DFT results

AgClF (space group C2/c) was studied in r²SCAN, where its b-axis hole mass m_h,b equals 0.40 m_e, its m_h* (7° from a) equals 0.48 m_e and its hole effective mass at 7° from the c* axis equals 5.3 m_e.
Within r²SCAN, YRhIrGe2 (space group I-4m2, tetragonal) is found to have a shear elastic modulus of 79.9 GPa, a Young's modulus E of 205 GPa, a Poisson's ratio σ of 0.28, a calculated density of 10.1 g/cm^3, a K of 156 GPa and an A_U of 0.14.
Ba2ZnCl6 (space group P21/c) was studied in r2SCAN+rVV10, where its V_zz(Ba) equals 3.78 ×10²¹ V/m², its Ba-site field-gradient asymmetry parameter equals 0.71, its abs(C_Q) for Ba equals 21.6 MHz, its highest Ba NQR frequency equals 11.7 MHz, its V_zz(Zn) equals 3.09 ×10²¹ V/m² and its Zn-site field-gradient asymmetry parameter equals 0.97.
Ni2CuZn (space group P4/mmm, tetragonal) was studied in r²SCAN, where its Ni 3d PDOS at E_F (states/eV/Ni atom) equals 0.85, its Cu 3d PDOS at E_F (states/eV/Cu atom) equals 0.15 and its Zn 3d PDOS at E_F (states/eV/Zn atom) equals 0.019.
Within r²SCAN, Mn2NiSn3 (space group Cmmm) is found to have a Mn 3d orbital occupancy per atom of 5.8, a normalized first moment of the occupied Mn 3d projected density of states about E_F of -2.69 eV, a Ni 3d orbital occupancy per atom of 8.9, a normalized first moment of the occupied Ni 3d projected density of states about E_F of -2.12 eV, a Sn 5s orbital occupancy per atom of 1.5 and a normalized first moment of the occupied Sn 5s projected density of states about E_F of -7.79 eV.
La8Ni2Ru (space group C2/m, monoclinic) was studied in r²SCAN, where its abs(C_Q) for Ru equals 24.1 MHz and its highest Ru NQR frequency equals 6.93 MHz.
Within r²SCAN, SmCoGa4 (space group Cmcm, orthorhombic) is found to have a real part of the dielectric function at 633 nm of 3.3 and an imaginary relative permittivity (2nk) at 633 nm of 24.
Within r²SCAN, Hf2FeCo2IrAl2 (space group P-4m2, tetragonal) is found to have a resistivity × MFP, worst axis of 25.8 ×10⁻¹⁶ Ω m².